Ag2CO3 [P21/m] by DFT (r2SCAN) → magnetic moment 0.00 μB per atom
CoTeO4 [I4_1md] by r2SCAN+rVV10 → largest atomic moment 2.58 μB, magnetisation 0.00 T, size of the spin polarisation at Fermi level 0.0 %, lead of parallel spins over the best other order -41.4 meV per magnetic atom
TlAgCd2Se4 [I-4] by r2SCAN+rVV10 → formation energy -0.46 eV per atom
Sc3C2Cl [P-3m1] by DFT (r2SCAN) → magnetic moment 0.00 μB per atom
ordered Ge0.125Si0.875 [I-42m] by DFT (PBE) → formation energy 0.01 eV per atom
CsYZnSe3 [Cmcm] by DFT (r2SCAN) → theoretical least direct gap 2.64 eV; vs measured: optical gap = 2.41 eV (orthorhombic, (010) face)
AlRuO4 [I4_1md], double counting: following, kelvin: 600 by PBEsol+DMFT at 600 K → magnetic ions' share of the states at the poorer edge of the gap by DMFT, taken as 0 if there is no gap or a wide band sets it 51 %
SnAs2 [P-3m1] by DFT (r2SCAN) → density 6.60 g/cm³, energy above competing phases 169 meV/atom, cohesive energy 2.88 eV/atom, states at Fermi level 0.50 per eV per atom
Mn5PtGa2O12 [Immm] by DFT (r2SCAN) → density 6.73 g/cm³, cohesive energy 4.82 eV/atom, states at Fermi level 0.13 per eV per atom
Ba2Be4Al2O9 [P3] by DFT (r2SCAN) → bulk modulus 146 GPa
YFe2Co3 [R3m] by DFT (r2SCAN) → formation energy -0.02 eV per atom
Al2SiCN2 [Cmc2_1] by DFT (r2SCAN) → magnetic moment 0.00 μB per atom